r2SCAN gives Sc2InAlO6 (R3, rhombohedral) (+2% biaxial strain in the (0001) plane, other dimensions held) (remark: doubtful: two programs disagree under PBEsol) an E(ε) − E(0) of 13.34 meV/atom.

rigid-ion Morse (force field) predicts that Sc2GeSiO7 (Cm, monoclinic) (+4.5% shear strain between [010] and [001]) has an E(ε) − E(0) of 7.302 meV/atom and a σ_shear of 4.280 GPa.

SevenNet-0 (machine-learned potential) gives Cd3In2GeO8 (Cm, monoclinic) (+2.25% biaxial strain in the (001) plane, other dimensions held) an E(ε) − E(0) of 11.52 meV/atom and an average in-plane normal stress (+ tensile, − compressive) of 5.485 GPa.

rigid-ion Morse (force field) predicts that MgZn2O3 (P3m1, trigonal) (+3% biaxial strain in the (0001) plane) has an E(ε) − E(0) of 7.497 meV/atom and an average in-plane normal stress (+ tensile, − compressive) of 1.686 GPa.